Simulation summary

formula	functional	remark	segregation energy from the same defect in bulk Al3Sc (negative if bound) [eV]
diffusion of the pair of substitutional In and a vacancy on Al sites along the Σ5 (310)[001] symmetric tilt grain boundary in L12 Al3Sc	DFT (r2SCAN)	not checked against measurements	-1.33